Simulation summary

TASK predicts that an O vacancy with added N near the interface of amorphous Al2O3 on ZnO(11-20) (0.5 Å into the ZnO from interface 1) (remark: one site in one model; shallow levels aren't counted; includes a wider rearrangement of the stack; a charge that is stable in HSE06 wasn't tried in r2SCAN) has an equilibrium trap charge state with the Fermi level at Ev of ZnO of 3 e and a lowest-energy charge state with the Fermi level at the ZnO CBM of -1 e.